Calculated properties

compound & case & method & remark & ¹¹⁵In quadrupole coupling C_Q (eQV_zz/h) [MHz] & quadrupole asymmetry parameter η \\
\hline
a-InGaZnO4 at a low density of 5.24 g/cm³ & In atom (bonded to 6 O; to 5 O without the defect; 2.67 Å from the defect) at an O vacancy holding two H (charge +2; as one H on metal and a hydroxyl; the missing O was bonded to 1 In, 1 Ga and 1 Zn; nearest metals Ga at 1.6 Å, Zn at 2.0 Å, Zn at 3.0 Å, In at 3.0 Å and In at 3.6 Å) & r²SCAN & such values missed their lab check, which had only other elements; a learned potential made the glass; the sign means little, as η is near 1 & 181 & 0.94 \\